First-principles data

a-SiO2 (4.1 OH/nm²), reaction O-H* + Ru(dmpd)2 → O-Ru(dmpd)* + Hdmpd (Ru(dmpd)2 = bis(2,4-dimethylpentadienyl)ruthenium) at a full inhibitor layer of (dimethylamino)trimethylsilane (bound by SiMe3(NMe2) + H* → SiC3H9* + C2H7N; 2.8 per nm²), less one molecule per cell,, 1.45 nm² cell
functional: r²SCAN+rVV10
remark: not checked against measurements; one patch of a glass that a learned potential made; the slab has a lower form
ETS relative to the separated reactants: 0.58 eV
ΔE‡ (from the adsorbed state): 1.33 eV
ΔE‡ shift of the TS level by the inhibitor (inhibited − uninhibited, best site on each): 0.48 eV
reaction energy with the products still adsorbed, referenced to the separated reactants: 0.16 eV
reaction energy including product desorption, relative to the separated reactants: 0.96 eV

bare Ru(0001) slab, reaction Ru(cymene)(chd) → C16H21Ru* + H* (by C-H scission; Ru(cymene)(chd) = (1,3-cyclohexadiene)(p-cymene)ruthenium), 1.01 nm² cell
functional: RPBE//r²SCAN+rVV10
remark: r2SCAN+rVV10 missed its lab check on barriers; a higher saddle may lie on the way; crowded by its periodic images
ETS relative to the separated reactants: 1.77 eV